At the r2SCAN+rVV10 level, a nanosheet of HfMo₂O₈ (P-3m1, No. 164) (1 monolayer) shows a cleavage energy of 0.5 J/m2. According to r2SCAN+D3(BJ), a nanosheet of Bi₂In₂Sb₂Te₉ (C2/m, No. 12) (thickness of 2 layers) has a cleavage energy of 0.3 J/m2.